Computed values

Q: What does ωB97X-D3(BJ) give for gaseous Cr(C2Me2)(CO)4⁺ (doublet, cation of: (2-butyne)tetracarbonylchromium)?
A: The minimum Hirshfeld spin population on a single CO ligand is 0.01 and the highest CO ligand spin population (Hirshfeld) is 0.08.